DFT results

Within AM05, half-Heusler ThPtSn is found to have a shear modulus (VRH average) of 46.47 GPa, a Young's modulus (Voigt–Reuss–Hill average) of 123.5 GPa, an elastic constant C11 of 201.1 GPa, an elastic constant C12 of 79.28 GPa and an elastic constant C44 of 38.74 GPa. Within DFT (PBE), MgHgTe2 (space group P3m1) (remark: without LO-TO splitting) is found to have a highest phonon wavenumber at q = 0 (without LO–TO splitting) of 230 cm^-1.